Computed values

When the band of the O-C stretch of CH3 bonded to O (the 2nd highest in wavenumber of 3 such; one mode per cell) at the reacting site before the step O-H* + O-Hf(OMe)3* → (O)2Hf(OMe)2* + MeOH (earlier: Hf(OMe)4 monomer binds at O-H and loses OMe as MeOH) on amorphous SiO₂ slab bearing 4.1 OH per square nanometer of surface (in-plane cell area of 1.5 nm²) is calculated with rev-vdW-DF2 (remark: not checked against measurements; one small patch, and a learned potential made the glass), the integrated IR absorption intensity per cell, polarised along the surface normal is 35 km/mol.